Crystal	Space group	System	Functional	Result
Ir	Fm-3m	adsorbed N* on the (111) facet, fcc-site N* at the step with 2 Ir(terrace) and 1 Ir(step foot) as bonded neighbors, 1 N* per 8.1 Å of close-packed B step (triangular microfacet), unreconstructed vicinal (332), 12.5 Å terraces	PBEsol	height above the unrelaxed step edge -0.94 Å; offset from the unrelaxed step edge towards the lower terrace 2.50 Å; shortest N-Ir distance 1.97 Å
Co	Fm-3m	adsorbed N* on the (111) facet, N adsorbed in a threefold fcc hollow at the close-packed B step (triangular microfacet), coordinated to 2 edge and 1 terrace Co, one adsorbate every 7.3 Å along the step, unreconstructed stepped (332) with 11.3 Å wide terraces	PBEsol	height above the unrelaxed step edge 1.02 Å; offset from the unrelaxed step edge towards the lower terrace -0.61 Å; shortest N-Co distance 1.74 Å